{"compound": "cubic Laves phase LaRh2", "system": "r2SCAN structure", "method": "PBEsol + Boltzmann transport with a constant relaxation time", "remark": "the same calculation in r2SCAN missed its lab check on Hall coefficients for a constant mean free path", "low-field ordinary Hall constant at 295 K (positive if hole-like) [×10⁻¹⁰ m³/C]": 2.31}
{"compound": "Pt5ZnP", "space_group": "P4/mmm", "system": "r2SCAN structure", "method": "LAK + Boltzmann transport with a constant relaxation time", "remark": "the same calculation in r2SCAN missed its lab check on Hall coefficients for a constant mean free path", "low-field ordinary Hall constant at 295 K for a field applied along the a direction (positive if hole-like) [×10⁻¹⁰ m³/C]": 4.11, "ordinary weak-field Hall coefficient at 295 K with the field along the c axis (negative for electron-like carriers) [×10⁻¹⁰ m³/C]": 1.19, "orientationally averaged weak-field ordinary Hall coefficient at 295 K [×10⁻¹⁰ m³/C]": 3.14}
{"compound": "In4LaNi", "space_group": "Cmcm, No. 63", "system": "r2SCAN structure, axes a < c < b", "method": "r²SCAN + spin-orbit coupling + Boltzmann transport with a constant relaxation time", "remark": "the same calculation in r2SCAN missed its lab check on Hall coefficients for a constant mean free path; a component's sign depends on the scattering that is assumed", "low-field ordinary Hall constant at 295 K for a field applied along the a direction (positive if hole-like) [×10⁻¹⁰ m³/C]": 0.790, "weak-field ordinary Hall coefficient at 295 K with the magnetic field along the b axis [×10⁻¹⁰ m³/C]": 2.47, "ordinary weak-field Hall coefficient at 295 K with the field along the c axis (negative for electron-like carriers) [×10⁻¹⁰ m³/C]": 2.17, "orientationally averaged weak-field ordinary Hall coefficient at 295 K [×10⁻¹⁰ m³/C]": 1.81}
{"compound": "Zr2Zn", "space_group": "I4/mmm", "method": "RPBE + Boltzmann transport with electron-phonon scattering", "remark": "the same calculation in r2SCAN missed its lab check on Hall coefficients for a constant mean free path; the lattice has imaginary phonons at 295 K in one or more functionals", "low-field ordinary Hall constant at 295 K for a field applied along the a direction (positive if hole-like) [×10⁻¹⁰ m³/C]": -1.56, "ordinary weak-field Hall coefficient at 295 K with the field along the c axis (negative for electron-like carriers) [×10⁻¹⁰ m³/C]": -2.08, "orientationally averaged weak-field ordinary Hall coefficient at 295 K [×10⁻¹⁰ m³/C]": -1.73, "lattice-scattering-limited Hall mobility at 295 K based on averages over directions [cm2/V·s]": 3.1}
{"compound": "Sn3ZnZr5", "space_group": "P63/mcm, No. 193", "system": "r2SCAN structure", "method": "LAK + Boltzmann transport with a constant mean free path", "remark": "the same calculation in r2SCAN missed its lab check; so anisotropic that a polycrystal's value can lie far from the mean", "low-field ordinary Hall constant at 295 K for a field applied along the a direction (positive if hole-like) [×10⁻¹⁰ m³/C]": -3.55, "ordinary weak-field Hall coefficient at 295 K with the field along the c axis (negative for electron-like carriers) [×10⁻¹⁰ m³/C]": 12.2, "orientationally averaged weak-field ordinary Hall coefficient at 295 K [×10⁻¹⁰ m³/C]": 1.71}
{"compound": "H2Na2Pd", "space_group": "I4/mmm, No. 139", "system": "r2SCAN structure", "method": "PBEsol + Boltzmann transport with a constant mean free path", "remark": "the same calculation in r2SCAN missed its lab check; so anisotropic that a polycrystal's value can lie far from the mean", "low-field ordinary Hall constant at 295 K for a field applied along the a direction (positive if hole-like) [×10⁻¹⁰ m³/C]": -32.4, "ordinary weak-field Hall coefficient at 295 K with the field along the c axis (negative for electron-like carriers) [×10⁻¹⁰ m³/C]": -12.0, "orientationally averaged weak-field ordinary Hall coefficient at 295 K [×10⁻¹⁰ m³/C]": -25.6}
{"compound": "CaCoSi", "space_group": "P4/nmm, No. 129", "system": "r2SCAN structure", "method": "r²SCAN + Boltzmann transport with a constant relaxation time", "remark": "this method missed its lab check on Hall coefficients for a constant mean free path; without dispersion, so weakly bound layers or chains may lie too far apart", "low-field ordinary Hall constant at 295 K for a field applied along the a direction (positive if hole-like) [×10⁻¹⁰ m³/C]": 2.35, "ordinary weak-field Hall coefficient at 295 K with the field along the c axis (negative for electron-like carriers) [×10⁻¹⁰ m³/C]": 2.53, "orientationally averaged weak-field ordinary Hall coefficient at 295 K [×10⁻¹⁰ m³/C]": 2.41}
{"compound": "B2OsSc", "space_group": "Pnma, No. 62", "system": "r2SCAN structure, axes b < a < c", "method": "LAK + Boltzmann transport with a constant mean free path", "remark": "the same calculation in r2SCAN missed its lab check", "low-field ordinary Hall constant at 295 K for a field applied along the a direction (positive if hole-like) [×10⁻¹⁰ m³/C]": -13.2, "weak-field ordinary Hall coefficient at 295 K with the magnetic field along the b axis [×10⁻¹⁰ m³/C]": 5.24, "ordinary weak-field Hall coefficient at 295 K with the field along the c axis (negative for electron-like carriers) [×10⁻¹⁰ m³/C]": 3.22, "orientationally averaged weak-field ordinary Hall coefficient at 295 K [×10⁻¹⁰ m³/C]": -1.58}
{"compound": "LaRh3Si2", "space_group": "P6/mmm, No. 191", "system": "r2SCAN structure", "method": "r²SCAN + spin-orbit coupling + Boltzmann transport with a constant relaxation time", "remark": "the same calculation in r2SCAN missed its lab check on Hall coefficients for a constant mean free path; so anisotropic that a polycrystal's value can lie far from the mean", "low-field ordinary Hall constant at 295 K for a field applied along the a direction (positive if hole-like) [×10⁻¹⁰ m³/C]": 0.627, "ordinary weak-field Hall coefficient at 295 K with the field along the c axis (negative for electron-like carriers) [×10⁻¹⁰ m³/C]": -8.40, "orientationally averaged weak-field ordinary Hall coefficient at 295 K [×10⁻¹⁰ m³/C]": -2.38}
{"compound": "Y2CH2", "space_group": "P-3m1", "system": "r2SCAN structure", "method": "r²SCAN + Boltzmann transport with a constant mean free path", "remark": "this method missed its lab check; the mean Hall coefficient's sign depends on the scattering that is assumed", "low-field ordinary Hall constant at 295 K for a field applied along the a direction (positive if hole-like) [×10⁻¹⁰ m³/C]": -57.0, "ordinary weak-field Hall coefficient at 295 K with the field along the c axis (negative for electron-like carriers) [×10⁻¹⁰ m³/C]": -37.5, "orientationally averaged weak-field ordinary Hall coefficient at 295 K [×10⁻¹⁰ m³/C]": -50.5}
{"compound": "YPdZn", "space_group": "P-62m", "system": "r2SCAN structure", "method": "LAK + Boltzmann transport with a constant relaxation time", "remark": "the same calculation in r2SCAN missed its lab check on Hall coefficients for a constant mean free path; a component's sign depends on the scattering that is assumed; so anisotropic that a polycrystal's value can lie far from the mean", "low-field ordinary Hall constant at 295 K for a field applied along the a direction (positive if hole-like) [×10⁻¹⁰ m³/C]": -1.68, "ordinary weak-field Hall coefficient at 295 K with the field along the c axis (negative for electron-like carriers) [×10⁻¹⁰ m³/C]": -7.69, "orientationally averaged weak-field ordinary Hall coefficient at 295 K [×10⁻¹⁰ m³/C]": -3.68}
{"compound": "Al2BaSi2", "space_group": "Pnma, No. 62", "system": "r2SCAN structure, axes b < a < c", "method": "r²SCAN + spin-orbit coupling + Boltzmann transport with a constant mean free path", "remark": "the same calculation in r2SCAN missed its lab check; its Fermi surface is small, so slight doping could change this greatly; the mean Hall coefficient's sign depends on the scattering that is assumed; so anisotropic that a polycrystal's value can lie far from the mean", "low-field ordinary Hall constant at 295 K for a field applied along the a direction (positive if hole-like) [×10⁻¹⁰ m³/C]": 108, "weak-field ordinary Hall coefficient at 295 K with the magnetic field along the b axis [×10⁻¹⁰ m³/C]": 32.5, "ordinary weak-field Hall coefficient at 295 K with the field along the c axis (negative for electron-like carriers) [×10⁻¹⁰ m³/C]": -44.3, "orientationally averaged weak-field ordinary Hall coefficient at 295 K [×10⁻¹⁰ m³/C]": 32.1}
{"compound": "BaGe2Rh2", "space_group": "I4/mmm, No. 139", "system": "r2SCAN structure", "method": "HSE06 + Boltzmann transport with a constant relaxation time", "remark": "the same calculation in r2SCAN missed its lab check on Hall coefficients for a constant mean free path; the mean Hall coefficient's sign depends on the scattering that is assumed", "low-field ordinary Hall constant at 295 K for a field applied along the a direction (positive if hole-like) [×10⁻¹⁰ m³/C]": 11.7, "ordinary weak-field Hall coefficient at 295 K with the field along the c axis (negative for electron-like carriers) [×10⁻¹⁰ m³/C]": -6.33, "orientationally averaged weak-field ordinary Hall coefficient at 295 K [×10⁻¹⁰ m³/C]": 5.70}
{"compound": "PtSnSr", "space_group": "Pnma, No. 62", "system": "r2SCAN structure, axes b < a < c", "method": "r²SCAN + spin-orbit coupling + Boltzmann transport with a constant relaxation time", "remark": "the same calculation in r2SCAN missed its lab check on Hall coefficients for a constant mean free path; the mean Hall coefficient's sign depends on the scattering that is assumed", "low-field ordinary Hall constant at 295 K for a field applied along the a direction (positive if hole-like) [×10⁻¹⁰ m³/C]": 6.04, "weak-field ordinary Hall coefficient at 295 K with the magnetic field along the b axis [×10⁻¹⁰ m³/C]": -3.45, "ordinary weak-field Hall coefficient at 295 K with the field along the c axis (negative for electron-like carriers) [×10⁻¹⁰ m³/C]": 3.90, "orientationally averaged weak-field ordinary Hall coefficient at 295 K [×10⁻¹⁰ m³/C]": 2.16}
{"compound": "CsCl-type InRh", "space_group": "Pm-3m, No. 221", "system": "r2SCAN structure", "method": "PBEsol + Boltzmann transport with a constant mean free path", "remark": "the same calculation in r2SCAN missed its lab check; the lattice has imaginary phonons at 295 K in one or more functionals; the mean Hall coefficient's sign depends on the scattering that is assumed", "low-field ordinary Hall constant at 295 K (positive if hole-like) [×10⁻¹⁰ m³/C]": -1.75}
{"compound": "In2IrSr", "space_group": "Cmcm, No. 63", "system": "r2SCAN structure, axes a < c < b", "method": "LAK + Boltzmann transport with a constant relaxation time", "remark": "the same calculation in r2SCAN missed its lab check on Hall coefficients for a constant mean free path; the mean Hall coefficient's sign depends on the scattering that is assumed; so anisotropic that a polycrystal's value can lie far from the mean", "low-field ordinary Hall constant at 295 K for a field applied along the a direction (positive if hole-like) [×10⁻¹⁰ m³/C]": -1.33, "weak-field ordinary Hall coefficient at 295 K with the magnetic field along the b axis [×10⁻¹⁰ m³/C]": 1.79, "ordinary weak-field Hall coefficient at 295 K with the field along the c axis (negative for electron-like carriers) [×10⁻¹⁰ m³/C]": 1.47, "orientationally averaged weak-field ordinary Hall coefficient at 295 K [×10⁻¹⁰ m³/C]": 0.645}